Computed values

Formula  Space group  System  Method  Remark  Result
Zn at the coincidence interface of Ru(0001) with Al-terminated α-Al2O3(0001)  -  area per solute 0.76 nm², supercell with 3:1 surface cells, rotation angle 30°, in-plane strains in Al₂O₃ of -1.6% and -1.6%  r²SCAN  this method missed its lab check; an idealized interface, with no sites tried inside the Al2O3; the cell's two interfaces act on each other across the thin layer  Rice-Wang change in work of separation per solute atom, solute on the Ru fracture surface (negative if embrittling) -0.51 eV; ΔW_sep (solute on the Ru fracture surface) -0.11 J/m^2
gas-phase reaction e + AlHF₂ → AlHF + F⁺ + 2e  -  -  CCSD(T)//ωB97X-D3(BJ)  not checked against measurements  thermodynamic energy threshold E_thr at 0 K 24.15 eV
gas-phase reaction WO2F → WOF + O  -  -  a collision-limit estimate on r²SCAN-D4//PBE0-D3(BJ) with Lindemann falloff  not checked against measurements  common logarithm of an upper bound to k in s⁻¹ at 300 °C, N₂ bath gas at 100 Pa -49.7
tungsten(IV) chloride (WCl₄)  C2/m  -  r²SCAN+rVV10//rev-vdW-DF2  not checked against measurements; has imaginary modes  Δ_fH at T = 298 K, harmonic, referenced to W(s) + Cl₂(g) at p(Cl₂) = 1 bar -1.095 eV/atom
amorphous HfO₂ surface bearing 6.7 OH groups per nm²  -  reaction O-H* + HfCp(NMe2)3 → O-Hf(C5H5)(NMe2)2* + HNMe2 (HfCp(NMe2)3 = (cyclopentadienyl)tris(dimethylamido)hafnium) at a full inhibitor layer of pyrrole (bound by pyrrole + OH* → C4H4N* + H2O; 3.3 per nm²), less one molecule per cell,, 1.19 nm² periodic slab, gas held at 10 Pa  transition-state theory on rev-vdW-DF2//r²SCAN+rVV10  not checked against measurements; an unconfirmed saddle; one patch of a glass that a learned potential made; with estimated vibrations  decadic logarithm of the rate coefficient in s⁻¹ for reaction out of the adsorbed state at 250 °C -4.7
amorphous mixed oxide of indium, gallium and zinc in the atomic proportions 4:2:3  -  Zn atom (neighbours O at 1.95, 1.96, 2.04 and 2.17 Å; nearest metal Zn at 2.84 Å; 1.99 Å from the defect) at an O vacancy (charge +2; the missing O was bonded to 1 In, 1 Ga and 1 Zn; nearest metals Zn at 2.0 Å, Ga at 2.5 Å, In at 2.5 Å, Zn at 3.2 Å and Ga at 3.6 Å)  LAK on r²SCAN geometries  such values missed their lab check; a learned potential made the glass  ⁶⁷Zn C_Q 33.9 MHz; asymmetry η_Q of the quadrupole coupling tensor 0.52
4-layer MoS₂ with AbA BaB AcA CaC stacking  -  stacking sequence read from the bottom up, capital letters denote anions  rev-vdW-DF2  not checked against measurements  lattice const. (fixed to the 1L value) 3.163 Å; interlayer binding energy per interface 22.73 meV/Å^2; potential step (top vacuum minus bottom vacuum) -63.1 mV; 2D polarization P_z (+z upward, normal to the layers) -0.559 pC/m
gas-phase ion-pair formation e⁻ + InBr3(OMe2) → InBr3⁻ + Me2O⁺ + e⁻  -  -  ωB97M-V//ωB97X-D3(BJ)  not checked against measurements  thermodynamic energy threshold E_thr at 0 K 8.28 eV
loss of Cl⁻ from HfClBr₃ on gas-phase electron attachment to leave neutral HfBr₃  -  -  B2GP-PLYP-D3(BJ)//ωB97X-D3(BJ)  not checked against measurements  thermodynamic energy threshold E_thr at 0 K 1.75 eV
Cl-terminated Si(100)-(2×1) (one Cl per dimer atom)  -  reacted MoO2Cl2 (turned into Cl3MoO2 (with Cl from the slab, on Si)), adsorbed at an areal density of 0.85/nm²  r²SCAN on r²SCAN+rVV10 geometries  other products may be lower  E_vac(with adsorbate) − E_vac(without adsorbate) 0.06 eV
reaction of the HF₂⁻ anion with GeH₂(OH)–SnH₃ (model compound for GeSn) that cleaves the Ge–Sn linkage in water  -  extra explicit H2O: 3, etchant: 1 mol/L, pathway: direct, no adduct  LC-ωPBE-D3(BJ)/SMD//B3LYP-D4  this method missed its lab check; no saddle was found, so a constrained structure stands in for it  free energy of TS1 (forming Ge-F, breaking Ge-Sn) relative to isolated reactants at 25 °C 121.2 kJ mol⁻¹
gaseous GeClI  -  name: chloroiodogermylene  binary-encounter-Bethe (BEB) theory on Hartree-Fock orbitals with an ωB97M-V threshold  not checked against measurements  k_iz (Maxwellian, T_e = 2 eV) 5.4e-16 m³/s; k_iz (Maxwellian, T_e = 3 eV) 4e-15 m³/s; k_iz (Maxwellian, T_e = 5 eV) 2.3e-14 m³/s; k_iz (Maxwellian, T_e = 10 eV) 1e-13 m³/s
Pt(MeCp)(CH3) adsorbed on Pt(111)  -  -  rev-vdW-DF2  -  minimum Pt(ads)-Pt(surf) bond distance 2.52 Å; d_min(C–Pt), adsorbate C to surface Pt 2.10 Å; Pt-C bond length of the adsorbed species 2.04 Å; longest C-C bond length in the adsorbate 1.51 Å
lutetium-doped wurtzite Al₀.₆₇Sc₀.₃₃N (16.7% of cation sites)  -  fully relaxed Al₂₄Sc₁₆Lu₈N₄₈ supercell, one special quasi-random structure  r²SCAN+rVV10  -  (Z*_11 + Z*_22)/2 of N, mean, with axis 3 along c -2.84 e; mean Z*_zz of N (z ∥ c) -3.02 e
the gas-phase dissociation RhCp(NCMe)⁻ → Rh(NCMe) + Cp⁻  -  NCMe: acetonitrile  ωB97M-V//ωB97X-D3(BJ)  not checked against measurements; spin-contaminated  ΔE of dissociation at 0 K 1.54 eV
amorphous InGaZnO4  -  In atom (neighbours O at 2.07, 2.07, 2.08, 2.17 and 2.38 Å; nearest metal In at 3.20 Å; 3.88 Å from the defect) at interstitial H (charge 0; as H on metal; nearest metals Zn at 1.7 Å, Zn at 2.0 Å, Ga at 2.7 Å, Zn at 2.9 Å and In at 3.2 Å)  LAK on r²SCAN geometries  a learned potential made the glass; this form is never the stable one in HSE06  atomic s spin population ρ_s in the PAW sphere -0.001 electrons; p contribution to the atom's net spin in its projector augmented-wave (PAW) sphere -0.001 electrons; d-orbital spin population in the atom's PAW sphere 0.000 electrons
ZrB2  P6/mmm  Co migration by the vacancy mechanism, on Zr's site, paired with a vacancy of Zr  optB86b-vdW on r²SCAN geometries  not checked against measurements; may not be converged with the cell's size  solute–vacancy binding energy (positive = attractive) 0.08 eV
fluorinated alpha-Al₂O₃(0001), 10.2 F/nm²  -  reaction Al* + 3 F* + 3 C2H6(g) → Al vacancy + Al(C2H5)3(g) + 3 HF(g) at a top Al atom (originally bonded to 3 F and 3 O), rebuilt surface, 1.37 nm² simulation cell  ωB97M-V//r²SCAN+rVV10  r2SCAN+rVV10 missed its lab check on which materials etch; the starting site has a lower form; the surface has many rebuilt forms, and lower ones may exist  total reaction energy per atom removed 10.66 eV
gaseous SnMe2(tBu)  -  name: (tert-butyl)dimethyltin  ωB97M-V//ωB97X-D3(BJ)  -  ΔE for cation relaxation from the neutral equilibrium structure -0.84 eV; energy of the relaxed anion relative to the anion at the neutral geometry -0.55 eV
nickel at the Σ5 (310)[001] symmetric tilt grain boundary in fcc silver  -  area per solute atom of 1.07 nm²  PBEsol  only its sign in r2SCAN was checked against measurements  Rice-Wang ΔW_sep per solute, no solute migration to a better surface site after cleavage (< 0 embrittling) 0.74 eV
platinum monosilicide (PtSi)  Pnma  -  PBEsol + non-self-consistent spin-orbit coupling on rescaled r²SCAN geometries  not checked against measurements  ballistic conductance per cross-sectional area of the bulk crystal for [100] transport at room temperature 0.451 ×10¹⁵ S/m²
a single Cu adatom at an A step (with a square microfacet) of Cu(111)  -  -  transition-state theory on r²SCAN+rVV10  this method missed its lab check on barriers; only a scale, as the barrier is under 3 kT  hop frequency per pathway on the terrace at 25 °C 1.6e+11 s⁻¹; hop frequency per pathway on the terrace at 100 °C 2.6e+11 s⁻¹; hop frequency per pathway on the terrace at 250 °C 4.6e+11 s⁻¹; hop frequency per pathway on the terrace at 400 °C 6.4e+11 s⁻¹
amorphous mixed oxide of indium, gallium and zinc in the atomic proportions 1:3:6  -  O atom (bonded to 2 Ga and 2 Zn at 1.90 to 2.20 Å), pristine structure from quench run 2  r²SCAN with semicore states  such values missed their lab check; a learned potential made the glass  NQCC C_Q for ¹⁷O 3.18 MHz
(Al_Hf, V_O) defect pair at the 180° domain wall parallel to (100) in the polar orthorhombic Pca2₁ phase of HfO₂  -  tetragonal mode preserved across the wall, polar layers in registry, charge state +1, defect pair at (0, 0, 0) and (0.25, -0.25, -0.25) in the nonpolar parent cell, 3-fold coordinated O site, one pair per 51 Å² of wall, wall motion with O remaining inside its cation tetrahedron  LDA on r²SCAN+rVV10 geometries  not checked against measurements; the wall slides freely from some places; the fixed cell favours places midway through a step; depends on the cell's width; uncorrected for its images' field, which can attract the wall  ΔE_barrier for the DW to pass the defect, overall, easier direction 0.701 eV; overall energy barrier for the domain wall to pass the defect, harder direction 0.999 eV
methyl-functionalized amorphous SiO₂ (model of SiOCH) with 2.8 Si-CH₃/nm² and 1.4 OH/nm²  -  TiBr4 adsorbed on a full inhibitor layer of (dimethylamino)trimethylsilane (bound by SiMe3(NMe2) + H* → SiC3H9* + C2H7N; 0.7 per nm²), cell footprint 1.45 nm²  optB88-vdW//r²SCAN+rVV10  not checked against measurements; one patch of a glass that a learned potential made; the slab may have a lower form  energy change on adsorption of the intact molecule (negative if bound) -0.69 eV
4H-carborundum  -  pair made of Cl substituting for C and the H interstitial, 4H polytype, charge +1, spin 1/2, on the quasi-cubic site of C, about C1 symmetry, nucleus: H with 1 Si at 1.47 Å, part of the defect, 5.31 Å from the atom with the most spin  HSE06  -  eigenvalue of A(¹H) closest to zero 4.83 MHz; intermediate-magnitude principal value of the ¹H hyperfine tensor 5.01 MHz; ¹H A-tensor principal component of greatest magnitude 5.78 MHz
aluminium nitride (AlN)  -  antisite N on the Al sublattice, charge -1, spin 1/2, about Cs symmetry, nucleus: Al with 4 N at 1.86 to 1.90 Å, 5.4 Å from the atom with the most spin, mean of 2 alike  HSE06  the isotropic part lacks core polarization  smallest-magnitude principal component of A(²⁷Al) 1.67 MHz; aluminum-27 A-tensor principal value ranked second by magnitude 1.79 MHz; principal ²⁷Al hyperfine coupling of largest magnitude 2.36 MHz
gas-phase insertion pathway from ZnCl₂ + SiCl₂ to Zn(SiCl₃)Cl  -  -  PW6B95-D3(BJ)//ωB97X-D3(BJ)  -  enthalpy change from reactants to products at 298 K -142.2 kJ mol⁻¹
bare Mo(110) surface  -  reaction HfCl4 → HfCl3* + Cl* at a full inhibitor layer of bis(dimethylamino)dimethylsilane (bound by SiMe2(NMe2)2 → SiC6H17N2* + ½ H2; 2.0 per nm²), cell footprint 1.54 nm²  rev-vdW-DF2//r²SCAN+rVV10  not checked against measurements; the inhibitors move aside, over an unknown barrier  reaction energy from the separated reactants to the adsorbed products -1.73 eV
gas-phase reaction Al(C2H5)2Cp → AlCp + CH3CH2CH2CH3  -  -  r²SCAN+rVV10//PBE0-D3(BJ)  not checked against measurements  molar enthalpy of reaction at 298 K 32.8 kJ mol⁻¹
amorphous mixed oxide of indium, gallium and zinc in the atomic proportions 5:1:3  -  In atom (bonded to 5 O; 3.90 Å from the defect) at an O vacancy (charge +2; the missing O was bonded to 2 In and 1 Zn; nearest metals Zn at 2.2 Å, In at 2.3 Å, In at 2.7 Å, Zn at 3.2 Å and In at 3.3 Å)  r²SCAN  not checked against measurements; a learned potential made the glass; without the cell's charged background, about 0.2 eV higher per unit of positive charge; with the core hole its sign may differ  In 1s binding energy shift without final-state effects, relative to the In average in the defect-free film 0.26 eV; initial-state In 1s core-level shift (CLS) from the same atom's binding energy in the pristine structure 0.21 eV
β-trisilicon tetranitride  -  pair made of O substituting for N and the O interstitial, charge 0, spin 1/2, on the N site with 3 Si at a mean 1.73 Å, about Cs symmetry, nucleus: N with 3 Si at 1.77 Å, 2.22 Å from the atom with the most spin  HSE06  -  l = 1 component of the spin population in the atom's PAW sphere 0.203 electrons